Simulation summary

GaAl3N2P2 [Pm] | MACE-MPA-0 (machine-learned potential) | incompressibility 112 GPa
CsI6In2La [R3] | DFT (LDA) | incompressibility 12 GPa
RbAgHfF6 [P312] | PET-MAD-S 1.6 (machine-learned potential) | incompressibility 25 GPa
CdSe7Zn6 [R3m] | PET-OMAD-S (machine-learned potential) | incompressibility 60 GPa